Computed values

Crystal, Method, ħω_max [meV]
antiperovskite SnY3C, PBEsol + spin-orbit coupling, 63